When Mg₂RuO₄ in No. 91 is calculated with r2SCAN, the density is 4.69 g cm⁻³, the energy relative to competing phases is 35 meV atom⁻¹ and the cohesive energy E_c is 5.19 eV per atom. When ilmenite-type NaNbO3 in R-3 is calculated with r2SCAN, the density is 4.25 g cm⁻³, the energy relative to competing phases is -49 meV atom⁻¹ and the cohesive energy E_c is 5.95 eV per atom. When NaNbO3 (orthorhombic, Pbcm) is measured, the density is 4.55 g/cm³. When Cu₂Al₆O₅(BO₃)₄ in No. 8 is calculated with HSE06, the density is 3.16 g cm⁻³ and the energy relative to competing phases is 9 meV atom⁻¹. We ran r2SCAN on lithium boron nitride in No. 141 and found that its density is 1.79 g cm⁻³, its energy relative to competing phases is -200 meV atom⁻¹ and its cohesive energy E_c is 4.37 eV per atom. Experimentally, Li3BN2 (α, tetragonal, P42212) has a density of 1.75 g/cm³ (experimental density). We ran r2SCAN on Y₃Pd₂Ga₉ in No. 71 and found that its density is 7.31 g cm⁻³, its energy relative to competing phases is -7 meV atom⁻¹, its cohesive energy E_c is 4.01 eV per atom and its electronic density of states at the Fermi level N(E_F) is 0.20 per eV per atom. We ran r2SCAN on Cr3Si-type trimolybdenum silicide and found that its density is 9.00 g cm⁻³, its energy relative to competing phases is -63 meV atom⁻¹, its cohesive energy E_c is 5.72 eV per atom and its electronic density of states at the Fermi level N(E_F) is 0.44 per eV per atom. Experiment gives it a density of 8.97 g/cm³ (cubic, theoretical density). When Ti₃P in No. 86 is calculated with r2SCAN, the density is 4.72 g cm⁻³, the energy relative to competing phases is -53 meV atom⁻¹, the cohesive energy E_c is 5.29 eV per atom and the electronic density of states at the Fermi level N(E_F) is 0.61 per eV per atom. In the lab, it shows a density of 4.64 g/cm³ (X-ray). We ran r2SCAN+U on Sr₂MnZrO₆ in No. 225 and found that its density is 5.58 g cm⁻³. When Y₃Ir in No. 62 is calculated with r2SCAN, the density is 7.01 g cm⁻³, the energy relative to competing phases is 2 meV atom⁻¹, the cohesive energy E_c is 5.47 eV per atom and the electronic density of states at the Fermi level N(E_F) is 0.98 per eV per atom. We ran r2SCAN+rVV10 on HgCd3Se4 in P-43m and found that its density is 6.20 g cm⁻³, its energy relative to competing phases is 9 meV atom⁻¹ and its cohesive energy E_c is 2.53 eV per atom. We ran r2SCAN on BaIn₂ in No. 74 and found that its density is 6.23 g cm⁻³, its energy relative to competing phases is -74 meV atom⁻¹, its cohesive energy E_c is 2.93 eV per atom and its electronic density of states at the Fermi level N(E_F) is 0.19 per eV per atom. When HfMnAl in No. 38 is calculated with r2SCAN, the density is 8.71 g cm⁻³, the energy relative to competing phases is 2 meV atom⁻¹, the cohesive energy E_c is 4.81 eV per atom and the electronic density of states at the Fermi level N(E_F) is 0.61 per eV per atom. We ran r2SCAN on ScRe2 in P63/mmc and found that its density is 13.48 g cm⁻³, its energy relative to competing phases is -175 meV atom⁻¹, its cohesive energy E_c is 6.75 eV per atom and its electronic density of states at the Fermi level N(E_F) is 0.66 per eV per atom. When Ga₂Ti₅N₃ in No. 166 is calculated with r2SCAN, the density is 5.72 g cm⁻³, the energy relative to competing phases is 13 meV atom⁻¹, the cohesive energy E_c is 5.79 eV per atom and the electronic density of states at the Fermi level N(E_F) is 0.56 per eV per atom. When BiAlTeO6 in P312 is calculated with r2SCAN, the density is 6.81 g cm⁻³, the energy relative to competing phases is -12 meV atom⁻¹ and the cohesive energy E_c is 4.63 eV per atom. We ran optB86b-vdW on Sn₃Se₄ in No. 166 and found that its density is 5.98 g cm⁻³, its energy relative to competing phases is 12 meV atom⁻¹ and its electronic density of states at the Fermi level N(E_F) is 0.48 per eV per atom. We ran r2SCAN on Mn₂FeSn₃ in No. 65 and found that its density is 7.47 g cm⁻³, its energy relative to competing phases is 18 meV atom⁻¹, its cohesive energy E_c is 3.50 eV per atom and its electronic density of states at the Fermi level N(E_F) is 0.38 per eV per atom. When MgFe₂Cr₃O₈ in No. 160 is calculated with r2SCAN+U, the density is 4.71 g cm⁻³ and the energy relative to competing phases is 11 meV atom⁻¹. When Bi2MgTiO6 in R3 is calculated with r2SCAN+rVV10, the density is 7.85 g cm⁻³, the energy relative to competing phases is 6 meV atom⁻¹ and the cohesive energy E_c is 5.21 eV per atom. We ran r2SCAN on rock-salt scandium monoselenide and found that its density is 5.06 g cm⁻³, its energy relative to competing phases is 33 meV atom⁻¹, its cohesive energy E_c is 5.08 eV per atom and its electronic density of states at the Fermi level N(E_F) is 0.60 per eV per atom. When ScAsTe in No. 129 is calculated with r2SCAN+rVV10, the density is 6.22 g cm⁻³, the energy relative to competing phases is 40 meV atom⁻¹, the cohesive energy E_c is 4.38 eV per atom and the electronic density of states at the Fermi level N(E_F) is 0.31 per eV per atom. When Mn6CoRu in Cmmm is calculated with r2SCAN, the density is 7.55 g cm⁻³, the energy relative to competing phases is 23 meV atom⁻¹, the cohesive energy E_c is 3.94 eV per atom and the electronic density of states at the Fermi level N(E_F) is 0.35 per eV per atom. We ran r2SCAN+rVV10 on BaSc₂(SeO₃)₄ in No. 2 and found that its density is 4.17 g cm⁻³, its energy relative to competing phases is -23 meV atom⁻¹ and its cohesive energy E_c is 4.96 eV per atom. When Au2O3 in Fdd2 is calculated with r2SCAN, the density is 11.08 g cm⁻³, the energy relative to competing phases is -46 meV atom⁻¹ and the cohesive energy E_c is 3.22 eV per atom. In experiments on it, the density is 11.33 g/cm³. We ran r2SCAN+U on Fe₂O(SO₄)₂ in No. 12 and found that its density is 3.29 g cm⁻³ and its energy relative to competing phases is 49 meV atom⁻¹. We ran r2SCAN on Rb4HgS3 in Cc and found that its density is 3.68 g cm⁻³, its energy relative to competing phases is 46 meV atom⁻¹ and its cohesive energy E_c is 2.59 eV per atom. When Cu4SnS4 in Pnma is calculated with r2SCAN, the density is 5.06 g cm⁻³, the energy relative to competing phases is 55 meV atom⁻¹ and the cohesive energy E_c is 3.74 eV per atom. Measurements on it find a density of 4.972 g/cm³ (β, orthorhombic, 298 K, from X-rays). When CrWO₄ in No. 65 is calculated with r2SCAN, the density is 7.92 g cm⁻³, the energy relative to competing phases is 42 meV atom⁻¹ and the cohesive energy E_c is 6.11 eV per atom. When aluminum selenide in No. 9 is calculated with r2SCAN, the density is 3.83 g cm⁻³, the energy relative to competing phases is -43 meV atom⁻¹ and the cohesive energy E_c is 3.96 eV per atom. Experiment gives it a density of 3.91 g/cm³ (monoclinic). Experiment gives Al2Se3 (phase not stated) a cohesive energy of 3.93 eV per atom (heats of formation). When Li₂CaI₄ in No. 91 is calculated with r2SCAN, the density is 3.78 g cm⁻³, the energy relative to competing phases is 16 meV atom⁻¹ and the cohesive energy E_c is 3.04 eV per atom. When BaPd2In in Pmmn is calculated with r2SCAN, the density is 7.45 g cm⁻³, the energy relative to competing phases is -15 meV atom⁻¹, the cohesive energy E_c is 3.86 eV per atom and the electronic density of states at the Fermi level N(E_F) is 0.34 per eV per atom. When Na₆CeO₅ in No. 63 is calculated with r2SCAN, the density is 3.48 g cm⁻³, the energy relative to competing phases is 12 meV atom⁻¹ and the cohesive energy E_c is 4.06 eV per atom.